Simulation summary

[ωB97X-D3(BJ)] gaseous Pt(acac)⁻, triplet, anion of: (acetylacetonato)platinum: centre-to-ligand Pt–O distance = 2.211 angstrom, bond angle ∠(O–Pt–O) = 87 °
[HISS] Cl_O in a-InGaZnO4, O site with Ga–O = 1.83 Å and In–O = 2.11, 2.18, 2.27 Å before defect formation (remark: a learned potential made the glass; not checked against measurements; one site in one model; a lower form of another sort isn't counted): O vacancy filling energy relative to ½Cl2 (q = 0 empty, q = +1 filled, EF at the CBM, negative if exothermic) = -0.64 eV, O vacancy filling energy relative to ½Cl2 (q = +2 empty, q = +1 filled, EF at the CBM, negative if exothermic) = -1.95 eV
[r2SCAN] amorphous InZnO_x (In/Zn = 5/1), O atom (bonded to 4 In; 3.48 Å from the defect) at interstitial H (charge -1; as a hydroxyl; nearest metals In at 2.5 Å, In at 2.6 Å, In at 2.6 Å, In at 2.7 Å and In at 3.0 Å) (remark: such values missed their lab check; a learned potential made the glass; it may ionize in a larger cell; metals trap two of the electrons, and in HSE06 such forms are almost never as stable as charge +1; includes a lasting rearrangement of the glass): nuclear quadrupole coupling constant C_Q of ¹⁷O = -1.81 MHz, asymmetry parameter η of the electric field gradient tensor = 0.55
[r2SCAN] InP (F-43m), [11-2] shear on (111) at fixed hydrostatic p = 4 GPa, other σij relaxed, σ and ε taken with respect to the unsheared state at p: Cauchy shear stress τ under 1.4% shear deformation = 0.36 GPa, Cauchy shear stress τ under 3.5% shear deformation = 0.85 GPa, Cauchy shear stress τ under 7% shear deformation = 1.57 GPa, Cauchy shear stress τ under 10.5% shear deformation = 2.18 GPa, Cauchy shear stress τ under 14% shear deformation = 2.68 GPa, Cauchy shear stress τ under 17.5% shear deformation = 3.06 GPa